compound	symmetry	functional	electron effective mass [m0]
hexagonal Bi2InGaO6	P-6m2	WC	0.39